DFT results

Ge3Si6C (space group R3m); r2SCAN; lattice constant a 3.761 Å; lattice constant c 46.23 Å; density 3.506 g/cm³; mean distance to the nearest neighbour 2.241 Å
NbTa7 (space group No. 123); r2SCAN; density of states within about 0.2 eV of the Fermi level 1.312 states/eV per atom
HfZrVSe6 (space group No. 146), on the lattice of HfZrVS6; MGGAC; net moment 0.13 μB/atom
MnPdN2 (space group No. 122), on the lattice of MnNiN2; AM05; density of states within about 0.2 eV of the Fermi level 0.582 states/eV per atom
FeNO4 (space group C2); LC-ωPBE; net moment 0.00 μB/atom
ZrVS3Se (space group No. 6), +1.5% uniaxial strain along [010], other dimensions held; vdW-DF; density of states within about 0.2 eV of the Fermi level 0.561 states/eV per atom; spin polarisation near the Fermi level 91.19 %; largest spin moment on one atom 1.188 μB
CuSiBiS (space group No. 160); LAK; mean electron mass 0.22 m_e
Hg3Zn5S6Te2 (space group No. 156), -1% uniaxial strain along [0001]; revPBE0; volume 24.7 Å³/atom